Ge3C (R3m), -2.25% uniaxial strain along [11-20] / DFT (PBEsol) / electrical resistivity at 300 K: 52.2 μΩ cm
AlAgZr (P-6m2), -0.75% uniaxial strain along [0001] / DFT (r2SCAN) / lowest zone-center optical phonon frequency (negative if imaginary): 109.8 1/cm
Pt6TiHf2Sr3 (Cmmm) / rev-vdW-DF2 (remark: doubtful: it includes the strain energy of another functional's geometry) / ΔE_f: -0.90 eV/atom
ZnMgSe2 (R-3m), -2% biaxial strain in the (0001) plane / PET-MAD-S 1.6 (machine-learned potential) / κ_l,avg (300 K): 1.711 W/mK / in-plane (⊥ c) lattice thermal conductivity at 300 K: 1.689 W/mK / lattice thermal conductivity parallel to c (300 K): 1.756 W/mK / average lattice thermal conductivity of the isotopically pure crystal at 300 K: 1.724 W/mK